LDA gives Pca2₁ Hf₀.₅Zr₀.₅O₂ with 6.25% La on cation sites, compensated by vacancies on 1.56% of O sites ((001) film with εxx = εyy = 0% in the film plane, one Hf₁₅Zr₁₅La₂O₆₃ SQS supercell, homogeneous reversal, former spacer layers carrying the polarization afterwards and former polar layers acting as spacers) (remark: the same calculation in r2SCAN+rVV10 missed its lab check; real films switch at far lower fields) an Ec,int from the path's maximum slope, forward direction of 10.3 MV/cm and a backward intrinsic coercive field (maximum-slope estimate from the switching path) of 5.3 MV/cm.
PBEsol predicts that Pca2₁ ZrO₂ with 6.25% Y on cation sites, compensated by vacancies on 1.56% of O sites ((001) film with εxx = εyy = -2% in the film plane, one Zr₃₀Y₂O₆₃ SQS supercell, homogeneous reversal, former spacer layers carrying the polarization afterwards and former polar layers acting as spacers) (remark: the same calculation in r2SCAN+rVV10 missed its lab check; real films switch at far lower fields) has an Ec,int from the path's maximum slope, forward direction of 7.8 MV/cm and a backward intrinsic coercive field (maximum-slope estimate from the switching path) of 5.8 MV/cm.
PBEsol predicts that polar orthorhombic (Pca21) ZrO2 with Ti on 6.25% of the cation sites ((111) film at -2% biaxial strain, one quasi-random Zr30Ti2O64 cell, uniform polarization reversal with oxygen crossing the cation planes, through Pbcm) (remark: the same calculation in r2SCAN+rVV10 missed its lab check; real films switch at far lower fields) has an Ec,int from the path's maximum slope, forward direction of 12.8 MV/cm and a backward intrinsic coercive field (maximum-slope estimate from the switching path) of 12.4 MV/cm.
PBEsol gives polar orthorhombic (Pca21) ZrO2 with Y on 6.25% of the cation sites and Ta on 6.25% of the cation sites ((001) film at +2% biaxial strain, one quasi-random Zr28Y2Ta2O64 cell, uniform polarization reversal with oxygen crossing the cation planes, through Pbcm) (remark: the same calculation in r2SCAN+rVV10 missed its lab check; real films switch at far lower fields) an Ec,int from the path's maximum slope, forward direction of 14.2 MV/cm and a backward intrinsic coercive field (maximum-slope estimate from the switching path) of 14.4 MV/cm.
r2SCAN+rVV10 predicts that polar orthorhombic (Pca21) HfO2 with Bi on 12.5% of the cation sites and compensating vacancies on 3.12% of the O sites (stress-free, one quasi-random Hf28Bi4O62 cell, uniform polarization reversal through the tetragonal structure) (remark: this method missed its lab check; real films switch at far lower fields) has an Ec,int from the path's maximum slope, forward direction of 13.0 MV/cm and a backward intrinsic coercive field (maximum-slope estimate from the switching path) of 12.6 MV/cm.
LDA gives polar orthorhombic (Pca21) HfO2 with Si on 3.12% of the cation sites (stress-free, one quasi-random Hf31SiO64 cell, uniform polarization reversal with oxygen crossing the cation planes, through Pbcm) (remark: the same calculation in r2SCAN+rVV10 missed its lab check; real films switch at far lower fields) an Ec,int from the path's maximum slope, forward direction of 20.8 MV/cm and a backward intrinsic coercive field (maximum-slope estimate from the switching path) of 20.5 MV/cm.
LDA predicts that wurtzite AlN with Gd on 16.7% of the cation sites (stress-free, one quasi-random Al40Gd8N48 cell, uniform polarization reversal through the layered hexagonal structure) (remark: the same calculation in r2SCAN+rVV10 missed its lab check; real films switch at far lower fields) has an Ec,int from the path's maximum slope, forward direction of 29.3 MV/cm and a backward intrinsic coercive field (maximum-slope estimate from the switching path) of 28.5 MV/cm.
PBEsol gives Pca2₁ Hf₀.₅Zr₀.₅O₂ with 3.12% Ca on cation sites, compensated by vacancies on 1.56% of O sites ((111) film with εxx = εyy = +2% in the film plane, one Zr₁₆Hf₁₅CaO₆₃ SQS supercell, homogeneous reversal, former spacer layers carrying the polarization afterwards and former polar layers acting as spacers) (remark: the same calculation in r2SCAN+rVV10 missed its lab check; another path to the same state is lower; real films switch at far lower fields) an Ec,int from the path's maximum slope, forward direction of 12.7 MV/cm and a backward intrinsic coercive field (maximum-slope estimate from the switching path) of 12.2 MV/cm.